Computed values

MoCrPd6 (P4/mmm) was studied in r2SCAN, where its first-neighbor distance r(Mo–Pd) equals 2.73 Å, its minimum Pd–Pd interatomic distance equals 2.73 Å and its first-neighbor distance r(Cr–Pd) equals 2.76 Å.
Within r2SCAN, Zr2Rh12Si7 (No. 147) is found to have a first-neighbor distance r(Rh–Si) of 2.33 Å and a first-neighbor distance r(Zr–Si) of 3.00 Å.
Within r2SCAN, Sc3Pd2 (No. 123) is found to have a first-neighbor distance r(Sc–Pd) of 2.83 Å and a minimum Sc–Sc interatomic distance of 3.26 Å.
Within r2SCAN, Mg2Pd8As (Immm) is found to have a first-neighbor distance r(Pd–As) of 2.39 Å, a first-neighbor distance r(Mg–Pd) of 2.71 Å and a minimum Pd–Pd interatomic distance of 2.71 Å.
Within r2SCAN, Ga5Al (No. 65) is found to have a minimum Ga–Ga interatomic distance of 2.77 Å and a first-neighbor distance r(Ga–Al) of 2.80 Å.
La2Ni4Ge3Sb (No. 99) was studied in r2SCAN, where its first-neighbor distance r(Ni–Ge) equals 2.36 Å, its first-neighbor distance r(Ni–Sb) equals 2.50 Å and its first-neighbor distance r(La–Ni) equals 3.21 Å.
AgCuPuS3 (No. 2) was studied in r2SCAN, where its first-neighbor distance r(Cu–S) equals 2.32 Å, its first-neighbor distance r(Ag–S) equals 2.50 Å and its first-neighbor distance r(Pu–S) equals 2.63 Å.
Within r2SCAN, CsRbAu2 (No. 38) is found to have a minimum Au–Au interatomic distance of 2.92 Å, a first-neighbor distance r(Rb–Au) of 3.51 Å and a first-neighbor distance r(Cs–Au) of 3.58 Å.